DFT results

[r²SCAN+U+rVV10] lead manganite [Fd-3m]: net spin moment = 0.5 μB per atom
[r2SCAN] Nb3Si2 [P4/mbm]: net spin moment = 0.0 μB per atom